Computed values

We ran SevenNet-l3i5 (machine-learned potential) on LaAuGe (space group P63mc, No. 186) and found that its formation energy is -0.89 eV/atom.
When double perovskite Sr2VMoO6 is calculated with PBEsol (remark: not the ground state; doubtful), the formation energy is -2.70 eV/atom.
We ran PBEsol on Mo4IrPt2Ag (space group Pmm2, No. 25) (remark: doubtful: it includes the strain energy of another functional's geometry) and found that its formation energy is -0.12 eV/atom.
We ran PBE+rVV10L on Ta2N (space group I41/amd, No. 141) (remark: doubtful: it includes the strain energy of another functional's geometry) and found that its formation energy is -0.89 eV/atom. In the lab, Ta2N (phase not stated) shows a formation enthalpy of -270.9 kJ/mol, or -0.9359 eV/atom (298 K).
We ran PBE on Nb2O5 (space group Cmmm, No. 65) (remark: doubtful: it includes the strain energy of another functional's geometry) and found that its formation energy is -2.67 eV/atom. In experiments on Nb2O5 (phase not stated), the formation enthalpy is -442 kcal/mol.
When TiMoRu2Si2 (space group Pmc21, No. 26) is calculated with PBEsol, the formation energy is -0.64 eV/atom.
When Na4SbVAs4 (space group I222, No. 23) is calculated with MS2 (remark: doubtful: it includes the strain energy of another functional's geometry), the formation energy is -0.33 eV/atom.
We ran LDA on ScPbPI2 (space group P-6m2) and found that its formation energy is -0.61 eV/atom.